Calculations on an Al atom (bonded to 2 C and Cl, and to O of the surface) of intact adsorbed AlMe2Cl on α-quartz SiO2(10-10) carrying 7.6 nm⁻² of vicinal silanols (coverage 0.76 per nm²) with HSE06 ΔSCF on r2SCAN+rVV10 geometries (remark: not checked against measurements) yield a core-level Al 2p3/2 binding-energy shift (relative to Al bonded to 2 C and Cl in gaseous AlMe2Cl) of -1.43 eV. With ωB97M-V//ωB97X-D3(BJ), we obtain for the gas-phase dissociation Si(OMe)3(dmp)⁺ → Si(OMe)3 + dmp⁺ (rearranged) (dmp: 3-dimethylaminopropyl) (remark: not checked against measurements) a dissociation energy at 0 K of 1.89 eV. With PBEsol ΔSCF on HSE06+D3(BJ) geometries, we obtain for a Se atom (bonded to 1 O at 1.72 Å and 3 W at 2.49 to 2.54 Å; 1.7 Å from the defect's centre; 1.4 Å into the monolayer WSe2 from the interface) at an O dangling bond (backed by one Hf) (charge +1; 0.3 Å into the amorphous HfO2 from the interface) in a stack of non-crystalline HfO2 on top of a single WSe2 monolayer (remark: atoms' shifts narrowly missed their lab check; one small model of the interface; includes a wider rearrangement of the stack; atoms move off their sites) a core-level Se 3d binding-energy shift (relative to the same atom without the defect) of 1.96 eV, an initial-state part of the Se 3d shift (relative to the same atom without the defect) of 2.07 eV and a final-state (screening) part of the Se 3d shift (relative to the same atom without the defect) of -0.11 eV. With HISS, we obtain for a near-interface H-decorated O_C defect in the polar-face SiO2/4H-SiC stack (4.2 Å into the 4H-SiC from interface 1, the Si face, (0001), of 4H-SiC against SiO2) (remark: one site in one model; shallow levels aren't counted) a stable charge with the Fermi level at the VBM of 4H-SiC of 3 e and a stable charge with the Fermi level at the CBM of 4H-SiC of -1 e. With r²SCAN, we obtain for a substitutional Be impurity at the Ir site in orthorhombic IrSi (iridium monosilicide) (space group Pnma, no. 62) a Bader charge of Be of 1.57 e, a magnetic moment of Be of 0 μB, a relaxation volume of -0.9 Å³, a shortest Be-Si distance of 2.34 Å and a shortest Be-Ir distance of 2.58 Å. With r2SCAN ΔSCF on r2SCAN+rVV10 geometries, we obtain for a surface Hf atom (bonded to 6 O, and to Cl of the adsorbate; 1.4 Å below the adsorbate-free surface's top heavy atom) beside intact adsorbed Cl2 on bare (-111) surface of monoclinic HfO2 (coverage 0.76 per nm²) (remark: its lab check passed, but had no case like this; its calibration, in a metal, may not carry over; at best metastable, as a reacted form is lower; less sure for a transition metal in a compound) a core-level Hf 4f7/2 binding energy (from the vacuum level of the adsorbate-free surface, calibrated to one measured line) of 21.62 eV. Calculations on an O atom (neighbours In at 2.07 Å (which has 6 O), In at 2.08 Å (6 O), In at 2.09 Å (6 O)) in amorphous mixed oxide of indium, gallium and zinc in the atomic proportions 10:1:1 (defect-free, quenched sample 6, 1 eV broadening, energy scale calibrated to ZnO's measured peak) with r2SCAN with half a core hole (remark: not checked against measurements; a learned potential made the glass) yield a peak cross-section of the O K-edge absorption (1st of 3 peaks) of 1.19 Mb, a peak cross-section of the O K-edge absorption (2nd of 3 peaks) of 1.11 Mb and a peak cross-section of the O K-edge absorption (3rd of 3 peaks) of 0.34 Mb. With ωB97M-V/C-PCM//B3LYP-D4, we obtain for the aqueous cleavage of the Si-Si bond of Si(OH)3-Si(OH)3 (a cluster model of silicon) by F⁻ (3 further explicit waters, etchant at 1 mol/L, associative path) (remark: this method missed its lab check) a Gibbs energy of the reactant complex relative to the separated reactants (25 °C) of -5.7 kJ/mol, a Gibbs energy of the first transition state relative to the separated reactants (Si-F forms, 25 °C) of 17.4 kJ/mol, a Gibbs energy of the first intermediate relative to the separated reactants (adduct, 25 °C) of 13.0 kJ/mol, a Gibbs energy of the second transition state relative to the separated reactants (Si-Si breaks, 25 °C) of 52.0 kJ/mol, a Gibbs energy of the second intermediate relative to the separated reactants (with the bond broken and a new group on the center, 25 °C) of 19.8 kJ/mol and a Gibbs energy of the product complex relative to the separated reactants (25 °C) of -134.3 kJ/mol. Calculations on a Zn atom (neighbours O at 1.93, 1.93, 2.05 and 2.25 Å; nearest metal Ga at 3.03 Å; 3.75 Å from the defect) at interstitial H (charge +1; as a hydroxyl; nearest metals Ga at 2.5 Å, Ga at 2.6 Å, Ga at 2.7 Å, Zn at 2.9 Å and Ga at 2.9 Å) in amorphous ternary oxide containing gallium and zinc in a mole ratio of 2 to 1 with LAK on r2SCAN geometries (remark: such values missed their lab check; a learned potential made the glass; includes a lasting rearrangement of the glass; the sign means little, as η is near 1) yield a quadrupole coupling C_Q of ⁶⁷Zn of 29.6 MHz and a field-gradient asymmetry η of 1. With r²SCAN, we obtain for a defect pair of a substitutional N impurity at the O site and a substitutional Y impurity at the Hf site in HfZrO4 (HZO) (space group Pc, no. 7) (polar orthorhombic phase, Hf and Zr in alternate (001) planes, charge +2, on the O site with 2 Zr at 2.04 to 2.16 Å and 1 Hf at 2.13 Å) (remark: such values missed their lab check, which had only other elements) an initial-state Zr 3d binding-energy shift from the perfect crystal (one atom 2.4 Å from the defect's centre) of -0.09 eV, an initial-state Zr 3d binding-energy shift from the perfect crystal (one atom 2.6 Å from the defect's centre) of 0.23 eV and an initial-state Hf 4f binding-energy shift from the perfect crystal (one atom 4.7 Å from the defect's centre) of 0.49 eV. Calculations on a shorted capacitor of wurtzite Al0.86B0.14N (0001) between W-ended WN(0001) electrodes (8 cation planes thick, ordered alloy with zigzag chains of the rarer cation, NiAs-type WN strained to fit the film, single domain, planes counted from the interface that the polarization points away from) with r2SCAN+rVV10 (remark: not checked against measurements; the electrode is strained by up to 5.5%; an interface reacted) yield a density of states at the Fermi level in cation plane 1 of 0.0071 per eV per cation, a density of states at the Fermi level in cation plane 2 of 0.00076 per eV per cation, a density of states at the Fermi level in cation plane 3 of 8.2e-05 per eV per cation, a density of states at the Fermi level in cation plane 4 of 1.5e-05 per eV per cation, a density of states at the Fermi level in cation plane 5 of 4.4e-05 per eV per cation and a density of states at the Fermi level in cation plane 6 of 0.00040 per eV per cation. Calculations on an O atom (bonded to 1 In, 1 Ga and 1 Zn; 3.25 Å from the defect) at an O vacancy (charge +2; the missing O was bonded to 1 In, 1 Ga and 1 Zn; nearest metals In at 2.1 Å, Ga at 2.4 Å, Zn at 2.7 Å, Ga at 3.6 Å and Ga at 3.7 Å) in amorphous InGaZnO4 (cooled at 3 K/ps) with LAK on r2SCAN geometries (remark: such values missed their lab check; a learned potential made the glass; includes a lasting rearrangement of the glass) yield a quadrupole coupling C_Q of ¹⁷O of -4.77 MHz.